DFT results

Within EAM (force field), NiAgCu₂ in P4mm (remark: without LO-TO splitting) is found to have a top optical phonon of 246 cm⁻¹. Mo₆AlSi in Pm3̄ was studied in HSE03, where its computed band gap equals 0.00 eV.